formula & space group & case & method & remark & result \\
\hline
polar orthorhombic (Pca21) ZrO2 with Sr on 6.25% of the cation sites and compensating vacancies on 3.12% of the O sites, with the dopants filling adjacent cation planes in turn, normal to the polar phase's c axis & - & stress-free, Zr30Sr2O62 cell & r2SCAN+rVV10 & - & volume per cation 34.42 Å³; ⟨δ$_{polar}$⟩ of the anions from fluorite sites 0.244 Å \\
Si$_{22}$C$_{22}$O$_{33}$H$_{66}$ supercell representing low-k OSG (SiCOH) with one terminal methyl per Si & - & reaction Si-O + HBr → Si-Br + H-O of one molecule with one Si-O bond, at one 1.65 Å bond picked for a low product, with the attacked Si bonded to 3 O and 1 C, and the leaving O to 2 Si at an angle of 128° to the bond, with the molecule beside it, before it reacts & r2SCAN+rVV10 & the glass is a bond-switching model & attacked-Si Bader charge 3.14 e; Bader effective charge of the departing O atom -1.64 e; net Bader charge on the reacting molecule's Br -0.16 e; Bader charge of the transferred hydrogen 0.18 e \\
Al3 Hf1 & I4/mmm, No. 139 & hafnium-on-aluminum antisite defect, the 4d Al site, D022 structure & RPBE + defect scattering theory & not checked against measurements & direction-averaged residual resistivity per atomic percent in the dilute limit 31.3 μΩ cm per at.% \\
the reaction CuCl* → Cu* + Cl* on Al-terminated θ-CuAl2(001) precovered with 15.7 Al per nm² & - & 1.46 nm² cell & harmonic transition-state theory on RPBE//rev-vdW-DF2 & the surface itself rearranges & log10 γ at 300 °C, γ = reaction probability per gas-surface collision 0.0 \\
breakdown of SiH$_3$SiH$_2$ already adsorbed on Co/Si-terminated CoSi(100) into SiH$_3$* and SiH$_2$* & - & - & rev-vdW-DF2 & the saddle has no imaginary mode on a rigid slab & length of the breaking Si-Si bond at the TS 3.16 Å; net charge on the adsorbate at the saddle point (Bader partitioning) 0.13 e; ΔZPE‡ (forward) -0.02 eV \\
5-layer stack of MoS2 in AbA CaC AcA CaC AcA stacking & - & sites lettered from the bottom, anions in capitals & HSE06 on r2SCAN+rVV10 geometries & not checked against measurements & calculated electronic band gap 1.55 eV \\
a 5-atom Ag cluster on Si(100)-(2×1), with one H on each dimer atom & - & lowest flat-lying form & r2SCAN+rVV10 & - & min. d(Ag–Ag), intracluster 2.61 Å; d$_{min}$(H_surf) 1.90 Å; cluster net charge from Bader analysis 0.20 e; sum of the Hirshfeld spin moments of the cluster atoms 0.0 μ_B; energy to detach the cluster from the support with its shape held frozen (positive if bound) 2.86 eV \\
bare CoSi2(111), ending in a Si-Co-Si trilayer & - & C atom (in C2CoNO3; bonded to O and Co; one of 2 alike) of reacted Co(CO)3(NO) (split into C2CoNO3 (on Co and Si) and CO (on Co)), coverage 0.91 per nm² & PBEsol ΔSCF on r2SCAN+rVV10 geometries & its lab check passed, but had no case like this; other products may be lower & C 1s XPS peak position on a Fermi-referenced binding-energy scale calibrated with one measured line 286.40 eV \\
amorphous InGaZnO4 & - & In atom (bonded to 6 O; 3.17 Å from the defect) at interstitial H (charge -1; as H on metal; nearest metals Zn at 1.8 Å, In at 2.0 Å, Ga at 2.8 Å, Ga at 3.1 Å and In at 3.2 Å) & HSE06 on r2SCAN geometries & such values missed their lab check, which had only other elements; a learned potential made the glass; usually not the lowest form at this charge & C_Q(¹¹⁵In) -275 MHz \\
interstitial hydrogen in amorphous indium gallium zinc oxide (In:Ga:Zn = 2:2:1) & - & 168-atom sample no. 8, Fermi level at the conduction band minimum, against ½H2 & HISS & a learned potential made the glass; the activation energy is too high, to judge by measurements & E$_f$ + E$_m$ (lowest formation energy, long-range migration barrier), q = +1 0.81 eV \\
gaseous 4-methylamino-3-penten-2-one (Hacnac) & - & N atom (bonded to H and 2 C; donating an H bond to O), isolated molecule & r2SCAN+rVV10 & - & N-H bond distance 1.03 Å; shortest N-C bond distance 1.34 Å; max. N-C bond distance 1.44 Å; H···O distance as donor D in D–H···O 1.74 Å \\
decomposition of surface-bound HCOOH to surface-bound COOH and H on Ru(0001) with 9.8 coadsorbed CO per nm² & - & 1.02 nm² cell & rev-vdW-DF2 & not checked against measurements & reaction energy at infinite separation of the adsorbed species -0.02 eV \\
conversion of SiF$_3$(NHSiH$_3$) and NH$_3$ to SiH$_3$(NH$_2$) and SiF$_3$(NH$_2$) in an aqueous medium & - & undissociated molecules at 1 mol/L in pure water, no explicit solvent & PBE0-D3(BJ)/SMD//B3LYP-D4 & checked against only a few measurements & ΔG of reaction (25 °C) 0.8 kJ mol⁻¹ \\
Ba⁺ production in the gas phase through e⁻ + BaBr → Ba⁺ + Br + 2e⁻ & - & - & PBE0-D3(BJ)//ωB97X-D3(BJ) & not checked against measurements & thermodynamic threshold (T = 0 K) 9.31 eV \\
reaction W((CH3)3CN)* → W* + (CH3)3CN* on Si-terminated tetragonal WSi2(112) & - & - & harmonic transition-state theory on r2SCAN+rVV10//rev-vdW-DF2 & the same calculation in rev-vdW-DF2 missed its lab check on barriers; no saddle was found on the path & base-10 logarithm of the forward reaction rate constant in s⁻¹ at 200 °C -1.6; base-10 logarithm of the forward reaction rate constant in s⁻¹ at 300 °C 0.9; base-10 logarithm of the forward reaction rate constant in s⁻¹ at 400 °C 2.6; 300 °C reverse rate constant per site at unit coverages, log10(k/s⁻¹) 10.2 \\
wurtzite Al$_{0.75}$Sc$_{0.25}$N alloyed with Ga at 8.33% of the cation sites & - & (0001) film at -2% biaxial strain, one quasi-random Al32Sc12Ga4N48 cell, single domain & r2SCAN+rVV10 & not checked against measurements & C11 351 GPa; C12 167 GPa; C13 133 GPa; C33 308 GPa; C44 90 GPa \\